DFT results

Within r²SCAN, Mg at the Σ7 (321)[-111] symmetric tilt grain boundary in fcc Ir (most stable site, one solute atom per 0.83 nm²) is found to have a shortest Mg-Ir distance from the solute of 2.68 Å, a Bader charge of the Mg solute of 1.65 e and a Voronoi volume of the Mg solute of 15.7 Å³.